Calculated properties

rhombohedral SbFeO3 (R3c) was studied in HSEsol, where its computed minimum direct energy gap equals 3.455 eV and its max. atomic spin moment ms equals 3.908 μB.